First-principles data

hybrid DFT (HSE06) gives La–V$_{O}$–Sr complex (threefold O site) in HfO$_{2}$ at Δμ(O) = −2 eV a depth of the first electron of 1.15 eV, a relaxation energy of the first electron of 0.956 eV and a binding energy of 3.03 eV.